First-principles data

With SevenNet-0 (machine-learned potential), we obtain for LaVS4 [I41/a] an incompressibility of 47 GPa.
Calculations on MoCuO4 [Cmmm] with PBEsol (remark: doubtful) yield an incompressibility of 105 GPa. Experimentally, MoCuO4 (α, P-1) has a bulk modulus of 62 GPa (powder, third-order Birch-Murnaghan fit, B0' = 5.1, high-pressure XRD).
With MACE-MPA-0 (machine-learned potential), we obtain for TaPt2Ni [I4/mmm] an incompressibility of 275 GPa.
Calculations on ScNi3B2 [P6/mmm] with PET-OMat-S (machine-learned potential) yield an incompressibility of 205 GPa.
Calculations on TeS2 [P-3m1] with rev-vdW-DF2 yield an incompressibility of 32 GPa.
Calculations on TiSnS2Se2 [C2/m] with r2SCAN+rVV10 yield an incompressibility of 35 GPa.
With PBEsol, we obtain for Y2HgAl [P4/mmm] (on the lattice of Y2ZnAl) an incompressibility of 91 GPa.
With SevenNet-0 (machine-learned potential), we obtain for Pt3CoCu6Al2 [Cm] an incompressibility of 155 GPa.
With MACE-MPA-0 (machine-learned potential), we obtain for Cd2SnMg2Se5 [I4mm] an incompressibility of 55 GPa.
With PBEsol, we obtain for BaSe [P63/mmc] an incompressibility of 39 GPa. Experimentally, BaSe (Fm-3m) has a bulk modulus of 41.5 GPa.
Calculations on Be8Ta3Ti [Fmmm] with PET-OMat-S (machine-learned potential) yield an incompressibility of 153 GPa.
With PBEsol, we obtain for Hf3Zr3CoSb2 [P-62m] an incompressibility of 131 GPa.
Calculations on Pt2Co3Si4 [P3m1] with PET-OMat-S (machine-learned potential) yield an incompressibility of 171 GPa.
With PET-OMat-S (machine-learned potential), we obtain for MnFe3 [P2/m] an incompressibility of 172 GPa.
Calculations on ZrAu6Al [P4/mmm] with HSE06 yield an incompressibility of 143 GPa.
With PBEsol, we obtain for Nb2ZrTaW4Si4 [Amm2] an incompressibility of 235 GPa.
Calculations on Li4BaAs2 [R-3m] with SevenNet-l3i5 (machine-learned potential) yield an incompressibility of 27 GPa.
With r2SCAN, we obtain for Mn3Si [Pm-3n] (remark: doubtful) an incompressibility of 300 GPa.
Calculations on Zn3CuO [Pm-3m] (on the lattice of Ni3CuO) with PBEsol yield an incompressibility of 320 GPa.
Calculations on Sr4Hf3O10 [I4/mmm] with MACE-MPA-0 (machine-learned potential) yield an incompressibility of 144 GPa.
Calculations on Fe4Co3Ni [Pmmm] with PET-OMat-S (machine-learned potential) yield an incompressibility of 169 GPa.
Calculations on Hg2Zn3Se4Te [Imm2] with Stillinger-Weber (force field) yield an incompressibility of 61 GPa.
With MACE-MPA-0 (machine-learned potential), we obtain for VMnGaC [P63mc] an incompressibility of 170 GPa.
With PET-OMat-S (machine-learned potential), we obtain for V2CSb [P63/mmc] (on the lattice of Ti2CSb) an incompressibility of 67 GPa.
Calculations on PdGe2 [Cmce] with PBEsol yield an incompressibility of 120 GPa.
Calculations on CoAgSn6 [R-3] with LDA yield an incompressibility of 69 GPa.
Calculations on Y4AsP2Se [P2/m] with PET-MAD-S 1.6 (machine-learned potential) yield an incompressibility of 76 GPa.
With PET-OMat-S (machine-learned potential), we obtain for FeSb2O6 [P-31m] an incompressibility of 114 GPa.
Calculations on SbSeCl [P63mc] with MACE-MPA-0+D3(BJ) (machine-learned potential) yield an incompressibility of 19 GPa.
With PBEsol+U, we obtain for MnZrF6 [R-3] (remark: doubtful: it relaxed to a cell whose proportions differ from the given one's by over 8%) an incompressibility of 29 GPa.
Calculations on HfO2 [Pca21] with r2SCAN yield an incompressibility of 229 GPa. Experiment gives HfO2 (PbCl2 type, Pnma) a bulk modulus of 340 GPa.
With PET-OMat-S (machine-learned potential), we obtain for Mn2W7 [P-3m1] an incompressibility of 254 GPa.